Computed values

According to r2SCAN, InLa14Zn (space group P4/mmm, no. 123) has a Fermi-level density of states of 1.01 per eV per atom.

At the r2SCAN level, H2NaPd3 (space group Cmmm, no. 65) shows a Fermi-level density of states of 0.24 per eV per atom.